Cu4KSe3 (space group P4/mmm) / r2SCAN meta-GGA / volume: 19 Å³ per atom
potarite (HgPd) (space group P4/mmm) / DFT-LDA / magnetic moment: 0.0 μB per atom
Ag2SiSe2S (space group Cmc21) / r²SCAN+rVV10 / magnetic moment: 0.0 μB per atom
Zn2CdTe3 (space group Cc) / an optimally tuned hybrid (PBE-based) / tuned share of exact exchange at short range: 34.4 % / spread of the Wannier function that it's tuned on: 3.41 Å²
Sc3SbTe3 (space group I4132), F_i defect / r2SCAN meta-GGA / binding energy of one added F atom: 2.70 eV / volume that one added F atom takes up: 18.5 Å³ / change of the cell's net moment with one F atom added: 0.00 μB
(110)-oriented La3B2N3 surface (space group P2/m) / r2SCAN meta-GGA / surface energy: 0.8 J/m²
Ni3Gd4C5 (space group C2/m) / r2SCAN meta-GGA / formation energy: -0.4 eV per atom
ZnPt2Ba6 (space group P-31m) / r2SCAN meta-GGA / density: 5.04 g/cm³ / energy above competing phases: 36 meV/atom / cohesive energy: 3.29 eV/atom / states at Fermi level: 0.47 per eV per atom
MgRu2Si (space group Fm-3m) / r2SCAN meta-GGA / bulk modulus: 212 GPa
Al7InY8O24 (space group P-1) / r²SCAN0 / magnetic moment: 0.0 μB per atom
GaSiO3 (space group I41/a) / r2SCAN meta-GGA / calculated band gap: 3.7 eV
SrAl4O7 (space group C2/c) / HSE06 hybrid DFT / calculated least direct gap: 5.55 eV; vs measured: SrAl4O7 (C2/c): optical gap 5.11 eV (powder, doped with 15% Dy3+, combustion synthesis, UV absorption)
Rh12Na2Sb7 (space group P-6) / r2SCAN meta-GGA / shear modulus: 44 GPa / Young's modulus: 120 GPa
ordered Mg0.75Zn0.25S (space group P-43m) / NEVPT2 / energy of Co²⁺'s ⁴T1(F) band: 0.788 eV / energy of Co²⁺'s ⁴T1(P) band: 2.33 eV
YMg10Ag2 (space group Fmmm), (113) surface / r2SCAN meta-GGA / surface energy: 0.9 J/m²
Co4Fe3 (space group I4/mmm) / r2SCAN meta-GGA / density: 8.46 g/cm³ / energy above competing phases: -1 meV/atom / cohesive energy: 4.88 eV/atom / states at Fermi level: 0.36 per eV per atom
(100)-oriented CdAg2SiSe2S2 surface (space group C2) / the study of adsorption in HSE06 (starting from r²SCAN's structures) / adsorption energy of H by HSE06: 1.61 eV
(01-12)-oriented γ-Fe2SiO4 surface, on: cation / r²SCAN+U / adsorption energy of CO on a metal or metalloid ion: -0.64 eV
Sc2SiSe (space group I41/amd) / HSEsol / density: 4.12 g/cm³ / energy above competing phases: 59 meV/atom
TaMnO4 (space group P2/c) / r²SCAN+U / magnetic moment: 0.7 μB per atom
(100)-oriented zircon-type ScAsO4 surface (space group I41/amd) / r²SCAN+rVV10 / semilocal electron affinity: 3.70 eV / semilocal ionisation energy: 8.40 eV
Bi2O6S (space group Pnma) / r²SCAN+rVV10 / bulk modulus: 113 GPa
Bi5Ba3 (space group Fdd2) / DFT (PBEsol) / formation energy: -0.8 eV per atom
CoMnGe4 (space group I4/m), dilute Bi impurity / r2SCAN meta-GGA / heat of solution of Bi: 1.27 eV / heat of solution of Bi at saturation: 1.27 eV / change of volume by one atom of Bi: 13.9 Å³